DFT results

crystal	system	theory	remark	quadrupole coupling C_Q of ¹⁷O [MHz]
amorphous InGaZnO4 of low density (5.24 g/cm³)	O atom (bonded to 2 In, 1 Ga and 1 Zn at 1.82 to 2.53 Å), defect-free, quenched sample 8	LAK on r2SCAN geometries	such values missed their lab check; a learned potential made the glass	-1.96